Simulation summary

HSEsol gives the (110) surface plane of monoclinic Pd₈Si₂P in C2/m (7.7 Å thick film) (remark: doubtful: it includes the strain energy of another functional's geometry) a specific surface energy of 1.70 J/m2.
DFT (PBEsol) gives orthorhombic IrCo₆Pt in Pmmm a cell parameter a of 2.588 angstrom, a lattice parameter b of 5.197 angstrom and a c-axis length of 6.902 angstrom.
HSE06 hybrid DFT gives tetragonal TiAg₂Al₉ in P4/mmm a formation energy from the elements of -0.07 eV per atom.
MACE-MPA-0 (machine-learned potential) predicts that monoclinic CaMg₂Tl₄Al₂ in C2/m has an elastic-constant Debye temperature TD of 116.8 K.
PBEsol+DMFT predicts that hexagonal Zr₆MnBi₂ in P6̄2m has a largest screened d-shell local moment in the paramagnetic phase of 0.703 μ_B, a largest equal-time local magnetic moment of any d shell of 2.111 μ_B and an effective mass enhancement of 1.202.
HSE06 hybrid DFT predicts that rhombohedral Mg₂ScTi₃S₈ in R3̄m has a mean density of states in a window of roughly ±0.4 eV centred on EF of 0.386 states/eV per atom.
r2SCAN meta-GGA gives a Pb_{In} center in rhombohedral SrInB₂O₆ in R3̄ (1 in every 4 substituted) a ΔE_sub of 0.60 eV.
r2SCAN+rVV10 predicts that a Ta_{V} center (site 2 of 3) in trigonal Ba₅V₅O₁₄ in P3̄m1 (1 in every 5 substituted) (remark: doubtful) has a ΔE_sub of -0.04 eV.
HSE06 hybrid DFT predicts that tetragonal Ti₂Pd₂InBi in I4̄2d has a theoretical smallest direct gap of 0.662 eV.
r2SCAN meta-GGA gives the (010) surface plane of orthorhombic Co₄Pt₃Ni in Immm (3.7 Å thick film) a mean density of states in a window of roughly ±0.2 eV centred on EF of 0.756 states/eV per atom, a degree of spin polarisation around EF of -65.28 % and a highest spin magnetic moment among all atomic sites of 2.244 μ_B.
HSE06 hybrid DFT gives the (001) surface plane of orthorhombic BaMgO₂ in Pnma (12.0 Å thick film) (remark: doubtful: it includes the strain energy of another functional's geometry) a specific surface energy of 0.85 J/m2.
r2SCAN meta-GGA predicts that rhombohedral BaNi₂P₂O₈ in R3̄ has a formation energy from the elements of -2.40 eV per atom.